Calculated properties

Compound & Case & Functional & Remark & IAO-derived net atomic charge q(Si) in the ground state [e] \\
\hline
a-SiO$_{2}$ on a-InGaZnO$_{4}$ & Si atom (bonded to 4 O at 1.59 to 1.65 Å; 2.5 Å from the defect's centre; 2.6 Å into the amorphous SiO2 from the interface) at interstitial O (charge 0; 1.6 Å into the amorphous SiO2 from the interface) in a stack & DFT-HSE06 & one small model of the interface & 1.83 \\
SiO$_{2}$/Si(001) stack & Si atom (bonded to 1 O at 1.64 Å and 2 Si at 2.33 to 2.39 Å; bonded to the added O; 0.4 Å into the Si from the interface) at a Si dangling bond (backed by three Si, a model of the Pb1 centre) with added O (charge 0; spin moment 1 μB; 0.6 Å into the Si from the interface) in a stack & DFT-HSE06 & one small model of the interface; the defect has rebonded away from its first site & 0.42 \\